Simulation summary

rhombohedral Sb(0001)/antiperovskite Ti3InN(111) junction by r2SCAN+rVV10 → work of interfacial separation 2.08 J/m², smallest cross-interface atomic separation 2.75 Å, work function of Sb minus that of Ti3InN -0.0221 eV